| Formula | Symmetry | Functional | Volume [Å³/atom] |
|---|---|---|---|
| TiGe<sub>2</sub>O<sub>6</sub> | P4<sub>2</sub>/mnm | DFT-HSE06 | 10 |